Computed values

At the GGA-PBEsol level, ScZr2HgN (space group P4/mmm, no. 123) shows a stiffness matrix element C33 of 254.4 GPa, a stiffness matrix element C44 of 87.17 GPa, a Poisson's ratio (Voigt–Reuss–Hill average) of 0.261, a vL (polycrystal) of 5.539 km s⁻¹, a S-wave velocity of the polycrystalline material of 3.150 km s⁻¹ and a Debye temperature ΘD from the average sound velocity of 402.9 K.
According to PET-OMAD-S (machine-learned potential), InCu2Sn4 (space group R-3m, no. 166) (-2% isotropic strain within the (11-20) plane) has a lowest ω_opt(Γ) (< 0 if imaginary) of 52.48 cm-1.